Hf1 S12 Sn2 Ti2 Zr1 (space group P1) by optB86b-vdW (remark: doubtful: it includes the strain energy of another functional's geometry) => mixing enthalpy with respect to Cm HfTiSnS₆ and Cm ZrTiSnS₆ 0.113 meV per atom